{"compound": "AlCu2InO4", "space_group": "P-3m1", "system": "neutral Cu monovacancy (V(Cu)), 32-atom cell", "method": "DFT-PBE", "mean outward shift of the defect site's first shell of neighbours [Å]": 0.074, "largest shift of a host atom [Å]": 0.092}
{"compound": "W2Mo2SSe7", "space_group": "P3m1", "system": "neutral S on the Se site (S(Se)) (site 2 of 7), 36-atom cell", "method": "PBE+D3(BJ)", "mean outward shift of the defect site's first shell of neighbours [Å]": -0.036, "largest shift of a host atom [Å]": 0.036}
{"compound": "InGaAl2Se6", "space_group": "P1", "system": "neutral Se monovacancy (V(Se)) (site 5 of 6), 30-atom cell", "method": "DFT-PBEsol", "mean outward shift of the defect site's first shell of neighbours [Å]": 0.002, "largest shift of a host atom [Å]": 0.782}
{"compound": "In3Al3AsSb5", "space_group": "Pmm2", "system": "neutral Sb vacancy (site 1 of 5), 24-atom cell", "method": "DFT-r2SCAN", "mean outward shift of the defect site's first shell of neighbours [Å]": -0.262, "largest shift of a host atom [Å]": 0.911}
{"compound": "PdTe2", "space_group": "Pa-3", "system": "neutral Te vacancy, 24-atom cell", "method": "DFT-PBE", "mean outward shift of the defect site's first shell of neighbours [Å]": 0.005, "largest shift of a host atom [Å]": 0.213}
{"compound": "Mg2Si", "space_group": "Fm-3m", "system": "neutral Si vacancy, 24-atom cell", "method": "DFT-r2SCAN", "mean outward shift of the defect site's first shell of neighbours [Å]": -0.031, "largest shift of a host atom [Å]": 0.031}
{"compound": "TaNbO5", "space_group": "Pm", "system": "neutral O monovacancy (V(O)) (next to 1 Nb and 1 Ta), under +2.4% of biaxial strain in the (001) plane (on the ordered crystal's own axes), 28-atom cell", "method": "DFT-PBEsol", "mean outward shift of the defect site's first shell of neighbours [Å]": 0.363, "largest shift of a host atom [Å]": 0.439}
{"compound": "Si3CGe2", "space_group": "Cm", "system": "neutral Si monovacancy (V(Si)) (next to 1 C), 30-atom cell", "method": "DFT-PBEsol", "remark": "doubtful: the result may have an error that comes from the set-up or the analysis", "mean outward shift of the defect site's first shell of neighbours [Å]": 0.291}
{"compound": "TiWAl6", "space_group": "Cmmm", "system": "neutral Al monovacancy (V(Al)) (site 3 of 3), 32-atom cell", "method": "DFT-r2SCAN", "mean outward shift of the defect site's first shell of neighbours [Å]": -0.019, "largest shift of a host atom [Å]": 0.083}
{"compound": "In2AsSb", "space_group": "P3m1", "system": "neutral Sb on the In site (Sb(In)) (next to 1 As and 3 Sb), 36-atom cell", "method": "DFT-r2SCAN", "mean outward shift of the defect site's first shell of neighbours [Å]": 0.125, "largest shift of a host atom [Å]": 0.262}
{"compound": "GeBi2Se2Te2", "space_group": "R3m", "system": "neutral Bi monovacancy (V(Bi)) (site 1 of 2), 28-atom cell", "method": "rev-vdW-DF2", "mean outward shift of the defect site's first shell of neighbours [Å]": -0.038, "largest shift of a host atom [Å]": 0.244}
{"compound": "Zr4Al2CN", "space_group": "P-3m1", "system": "neutral N monovacancy (V(N)), 32-atom cell", "method": "DFT-PBEsol", "mean outward shift of the defect site's first shell of neighbours [Å]": 0.061, "largest shift of a host atom [Å]": 0.062}